DFT results

PBEsol run on Al5As2P2Sb in Imm2 (remark: doubtful) finished: electron effective mass = 0.32 m_0
PBEsol run on Co2TiSc(110) slab in Fm-3m, cubic, thickness t = 6.4 Å finished: highest spin magnetic moment among all atomic sites = 0.000 Bohr magnetons
PBEsol run on ScSbO4 in P21/c, monoclinic finished: directionally averaged hole effective mass (harmonic mean) = 1.839 m_0, median energy of optical excitations = 7.885 eV
SOGGA run on Mo2IrRh5 in Amm2, neutral Mo-on-Rh antisite (site 2 of 3), 32-atom cell finished: N(E) within ~0.4 eV of EF = 0.732 states/eV per atom